Computed values

HSE06 on r2SCAN+rVV10 geometries predicts that a freestanding (100)-oriented HfO2 thin film 8 cation layers thick, cut from the ferroelectric orthorhombic Pca2_1 phase (polar along c, each face carrying 2 H2O per 25 Å² surface cell) (remark: not checked against measurements; sensitive to the arrangement of H; the k-mesh can miss a band edge) has an electron affinity (from the bulk band edge, mean of both faces) of 0.83 eV.
one-shot HSE06 on r2SCAN+rVV10 orbitals and geometries gives a freestanding (001)-oriented ZrO2 thin film 6 cation layers thick, cut from the ferroelectric orthorhombic Pca2_1 phase (polar axis along c, under -1.5% biaxial strain, 1 OH⁻ adsorbed on the positive surface and 1 H⁺ on the negative surface per 26 Å² cell) (remark: not checked against measurements; sensitive to the arrangement of H; the k-mesh can miss a band edge) an electron affinity (from the bulk band edge, polarization's positive face) of 1.87 eV and an electron affinity (from the bulk band edge, polarization's negative face) of 2.33 eV.
one-shot HSE06 on r2SCAN+rVV10 orbitals and geometries predicts that a free-standing (001) film of 6 cation layers cut from monoclinic (P21/c) Hf0.5Zr0.5O2 (Hf and Zr in alternate planes, 1×2 cell, bare) (remark: not checked against measurements; the k-mesh can miss a band edge) has an electron affinity (from the bulk band edge, mean of both faces) of 3.21 eV.